Calculated properties

At the r²SCAN on r²SCAN+rVV10 geometries level, a free-standing (001) film of 6 cation layers cut from polar orthorhombic (Pca21) HfO2 (polar axis c, with 1 × (O replaced by N on the positive face and O replaced by F on the negative face) per 26 Å² cell) (remark: not checked against measurements) shows a surface energy (mean of both faces, relative to the crystal and free HF and NH3 and H2O at 0 K) of 2.4 J m-2, an energy relative to the bulk monoclinic (P21/c) phase and free HF and NH3 and H2O at 0 K of 718.1 meV per cation, an energy of the parent bulk crystal relative to the bulk monoclinic (P21/c) phase of 61.7 meV per cation and an E_vac at the face with positive polarisation charge referenced to E_vac at the face with negative polarisation charge of -0.36 eV.
At the r²SCAN-D4//PBE0-D3(BJ) level, the gas-phase reaction IrCp(CO)2 + H2 → IrH(CO)2 + CpH (remark: not checked against measurements) shows a heat of reaction at 298 K (ΔH, negative if exothermic) of 201.2 kJ mol⁻¹.
At the rev-vdW-DF2 level, the reaction MoF2* → MoF* + F* on Mo(110) precovered with 8.0 N per nm² (1.12 nm² cell) (remark: this method missed its lab check on clean surfaces' barriers; the surface itself rearranges; only an estimate, as no saddle converged) shows an ETS − EIS, with the adsorbed reactant as initial state of 0.26 eV, a reverse activation energy relative to the separately adsorbed products of 0.15 eV and an ETS(covered) − ETS(clean), both relative to the gas phase of -0.66 eV.
At the RPBE//rev-vdW-DF2 level, CH3CH(CH3)NCHCH on the Si-terminated (111) surface of NiSi2 (remark: the same calculation in rev-vdW-DF2 missed its lab check) shows a ΔEf (vs. CH4(g), NH3(g), H2(g)) of 5.52 eV.
According to r²SCAN+rVV10, atomic O adsorbed on amorphous Al2O3 with 7.2 F per nm² (0.90/nm² coverage) (remark: not checked against measurements; one small patch, and a learned potential made the glass; the surface is metastable, as it has a lower form; a bond of the surface opens) has an electronic adsorption energy ΔE_ads, exothermic negative of -2.16 eV and an E(adsorbate/surface) − E(surface) − ½E(O2) of 0.67 eV.
At the r²SCAN+rVV10//rev-vdW-DF2 level, the reaction Al(CH3)2ClI* → Al(CH3)2Cl* + I* on Al-terminated θ-CuAl2(001) precovered with 8.2 Cl per nm² (1.46 nm² cell) (remark: the same calculation in rev-vdW-DF2 missed its lab check on clean surfaces' barriers; the surface itself rearranges; the layer rearranges into a higher form than its reference, and a lower one may exist; only an estimate, as no saddle converged) shows an ETS − EIS, with the adsorbed reactant as initial state of 0.35 eV and a reverse activation energy relative to the separately adsorbed products of 0.21 eV.
According to scalar-relativistic ωB97M-V, the Kr–La pair (neutral atoms, isolated) (lowest electronic state found, relative to the separated-atom limit) (remark: not checked against measurements) has an interaction energy at a separation of 2.4 Å of 2.005 eV, an interaction energy at a separation of 2.6 Å of 0.923 eV, an interaction energy at a separation of 2.8 Å of 0.413 eV, an interaction energy at a separation of 3 Å of 0.189 eV, an interaction energy at a separation of 3.25 Å of 0.081 eV and an interaction energy at a separation of 3.5 Å of 0.040 eV.
According to LAK on r²SCAN geometries, an In atom (bonded to 5 O and 1 H; to 5 O without the defect; 2.44 Å from the defect) at interstitial H (charge -1; as H on metal; nearest metals In at 1.9 Å, In at 1.9 Å, In at 2.4 Å, Zn at 2.7 Å and In at 3.0 Å) in amorphous phase of In-Ga-Zn-O with 10:1:1 cation stoichiometry (remark: such values missed their lab check, which had only other elements; a learned potential made the glass; usually not the lowest form at this charge) has a ¹¹⁵In quadrupolar coupling constant C_Q of 230 MHz.
At the a collision-limit estimate on ωB97M(2)//PBE0-D3(BJ) level, the gas-phase reaction Sr(NH2)2 → Sr(NH2) + NH2 (remark: not checked against measurements) shows a log₁₀ of the upper-bound high-pressure-limit rate coefficient in s⁻¹ at 200 °C of -16.0, a log₁₀ of the upper-bound high-pressure-limit rate coefficient in s⁻¹ at 300 °C of -10.3 and a log₁₀ of the upper-bound high-pressure-limit rate coefficient in s⁻¹ at 400 °C of -6.3.
According to RPBE + a wind-force scattering model, the exchange of a host Si atom with a neighboring Si vacancy in orthorhombic CaSi (Cmcm) (jump vector (0, -0.14, -0.5) in fractional coordinates, jump length 2.44 Å) (remark: the same calculation in r2SCAN missed its lab check) has a K (= Z*w·ρ, j ∥ jump direction, negative along the electron flow) of -419 μΩ·cm.
According to ωB97X-D3(BJ), gaseous Me2SO⁺ (doublet, cation of: dimethyl sulfoxide) has a C–H bond length of 1.091 Å, a C–S bond length of 1.777 Å and a d(S–O) of 1.462 Å.
At the rev-vdW-DF2 level, the reaction MoO(NH2)Cl* → MoO(NH)Cl* + H* on Mo/N-terminated β-Mo2N(001) (remark: this method puts whole depositions too far uphill) shows a surface reaction energy ΔE, each adsorbate in its own cell of 0.20 eV.